bare Mo(110), surface Mo atom (bonded to H and 10 Mo, and to C and Ga of the adsorbate; 0.1 Å above the adsorbate-free surface's top heavy atom; one of 2 alike) beside intact adsorbed GaEt3, coverage 0.89 per nm² by r2SCAN on r2SCAN+rVV10 geometries (remark: at best metastable, as a reacted form is lower) -> initial-state Bader charge of Mo (no core hole) 0.15 e, final-state partial charge on Mo from Bader analysis, including the charge of the core hole -0.31 e